Calculated properties

| formula | space group | system | functional | remark | result | experimental value |
|---|---|---|---|---|---|---|
| RuO2 | P42/mnm | (110) surface, 6.3 Å film | hybrid DFT (HSE06) | - | computed band-gap energy 0.00 eV | bulk RuO2 (rutile, P42/mnm): band gap 0 eV (metallic, no gap) |
| Pd$_{4}$ZrCa$_{3}$ | P4/mmm | - | DFT (r2SCAN) | - | near-Fermi-level density of states (DOS, window half-width ≈ 0.2 eV) 0.428 states/eV per atom | - |
| Au$_{3}$Sb$_{2}$ | - | (0001)-oriented film, ca. 8 Å thick, outermost gold exchanged for copper | HISS | - | computed band-gap energy 0.00 eV | - |
| CuLi$_{3}$Cl$_{4}$ | R3m | - | hybrid DFT (HSE06) | - | computed smallest valence-to-conduction band gap at the same k-point 3.660 eV | - |
| GaIr$_{7}$ | Fm-3m | neutral C in an interstitial position, Ga-rich environment, 32 atoms per supercell | DFT (LDA) | doubtful: it includes the strain energy of another functional's geometry | ΔE$_{f}$ 2.31 eV | - |
| Sr4Hf3ZrO12 | P-1 | Ba substituting for Sr (site 2 of 2), 1 in 8 | DD-r2SCANH | - | computed maximum gap around the Fermi energy 6.639 eV; computed energy separation between the highest filled and lowest empty states 6.639 eV | - |
| MoWS$_{3}$Se | - | atomically thin sheet | DFT (PBEsol) | doubtful | E$_{vac}$ − E$_{VBM}$ 5.89 eV | - |
| CsLiPbSe2 | C2/m | (110) surface, 8.6 Å film | DFT (LDA) | - | computed smallest valence-to-conduction band gap at the same k-point 2.058 eV | - |
| AgGaTe2 | R3m | (11-20) surface, 4.4 Å film | HISS+SOC | - | computed band-gap energy 2.70 eV | bulk AgGaTe2 (chalcopyrite, I-42d): band gap 1.35 eV |
| In$_{3}$PAs$_{2}$ | Imm2 | (1 0 0)-oriented surface, 6.4 Å slab | hybrid DFT (HSE06) | - | E$_{vac}$ − E$_{VBM}$ 5.40 eV | - |
| Zn$_{4}$Mg$_{3}$S$_{2}$Se$_{5}$ | R3m | neutral vacancy on the Zn sublattice (site 3 of 4), 42-site supercell | hybrid DFT (HSE06) | doubtful: the moment doesn't fit the electron count, so bands are partly filled on this k-mesh | computed maximum gap around the Fermi energy 2.089 eV; computed energy separation between the highest filled and lowest empty states 0.000 eV; total spin moment m$_{s}$ of the cell 1 μB; maximum local spin moment 0.329 μB | - |
| Ga$_{2}$V$_{5}$Si | I4/mcm | Al substituting for Ga, x_Al = 25% | DFT (PBEsol) | - | near-Fermi-level density of states (DOS, window half-width ≈ 0.4 eV) 0.622 states/eV per atom | - |
| Cs5CuBi2 | R-3m | (11-20) surface, 16.1 Å film | rev-vdW-DF2 | doubtful | WF 2.43 eV | - |
| Ca2PbI6 | P-31m | neutral I vacancy, 27-atom cell, from the pure elements | rVV10 | - | ΔE$_{f}$ 3.41 eV | - |
| PdRhFe | P4/nmm | (1 0 0)-oriented surface, 5.4 Å slab | DFT (PBEsol) | doubtful: the cells may differ in a second way, such as a distortion that only some of them made, so their differences needn't come from the stated change | WF 4.68 eV | - |
| TcCs$_{2}$Br$_{6}$ | Fm-3m | - | DFT (r2SCAN) | - | heat of formation -1.31 eV/atom | - |
| Zn$_{4}$MnZr | F-43m | - | HSEsol | - | magnetic moment per atom 0.21 μ_B/atom | - |
| Nb$_{2}$CN | Imm2 | (1 0 0)-oriented surface, 7.4 Å slab | DFT (r2SCAN) | - | E$_{surf}$ 2.87 J/m2 | - |
| TiHf$_{2}$Te$_{6}$ | - | atomically thin sheet | r2SCAN+SOC | - | WF 4.92 eV | - |
| SrAgZn2In | C2 | Au substituting for Ag, 1 in 5 | hybrid DFT (HSE06) | - | near-Fermi-level density of states (DOS, window half-width ≈ 0.4 eV) 0.439 states/eV per atom | - |
| AlRu$_{2}$Nb$_{2}$ | C2/m | - | PET-OMat-S (machine-learned potential) | - | volume per atom 16.6 Å³/atom | - |
| Pt2Si | P31m | Cr substituting for Pt (4-fold site), 1 in 18 | hybrid DFT (HSE06) | - | near-Fermi-level density of states (DOS, window half-width ≈ 0.4 eV) 0.136 states/eV per atom; DOS spin polarization near E$_{F}$ -0.51 %; total spin moment m$_{s}$ of the cell 4.533 μB; maximum local spin moment 3.553 μB | - |
| InCu$_{3}$ | I4/mmm | (1 0 0)-oriented surface, 9.5 Å slab | hybrid DFT (HSE06) | - | WF 4.23 eV | - |
| Zr3NbCu2 | P4/mmm | - | DFT (r2SCAN) | doubtful: the k-mesh, or the interpolation on it, may be too coarse | near-Fermi-level density of states (DOS, window half-width ≈ 0.4 eV) 1.129 states/eV per atom | - |
| Zn$_{6}$Au$_{3}$Ca$_{2}$ | P-62m | - | PET-OMat-S (machine-learned potential) | - | Hill shear modulus 13.60 GPa; VRH-averaged elastic modulus E 37.68 GPa; single-crystal elastic constant C11 71.02 GPa; single-crystal elastic constant C12 47.39 GPa; single-crystal elastic constant C13 47.52 GPa; single-crystal elastic constant C33 64.97 GPa | - |
| CaIrNiP2 | I-4m2 | (100) surface, 3.9 Å film | DFT (PBEsol) | - | WF 3.89 eV | - |
| La$_{2}$AsTe | Pmmn | - | hybrid DFT (HSE06) | - | volume per atom 31.6 Å³/atom | - |
| cinnabar-type HgSe | - | Mn substituting for Hg, 1/12 substitution | DFT (r2SCAN) | - | total spin moment m$_{s}$ of the cell 5 μB; maximum local spin moment 4.441 μB | - |
| LiH$_{3}$S$_{2}$ | C2/m | - | PBEsol+D3 | doubtful: it includes the strain energy of another functional's geometry | heat of formation -0.56 eV/atom | - |
| Zn$_{5}$Te$_{2}$SSe$_{2}$ | P1 | - | DFT (PBEsol) | - | maximum phonon frequency at Γ (simulation cell) 292.9 1/cm; mixing enthalpy with respect to C2 Zn$_{5}$S$_{3}$Se$_{2}$ and C2 Zn$_{5}$Te$_{3}$Se$_{2}$ 11.84 meV/atom; hole eff. mass (directional harmonic avg.) 0.248 m_0 | - |
| kotulskite (PdTe) | P6$_{3}$/mmc | - | SCAN | - | near-Fermi-level density of states (DOS, window half-width ≈ 0.4 eV) 0.500 states/eV per atom | - |
| SnRuMnTi | F-43m | (1 1 0)-oriented surface, 4.3 Å slab | DFT (PBEsol) | doubtful | magnetic moment per atom 0.66 μ_B/atom | - |